Simulation summary

Ag4 Ba2 Ca2 F4 S3 Te1 [I4mm, #107] by PBEsol+D3(BJ) (remark: doubtful: it includes the strain energy of another functional's geometry) => formation energy referenced to the P4mm phases of BaCaAg2Te2F2 and BaCaAg2S2F2 29.61 meV atom⁻¹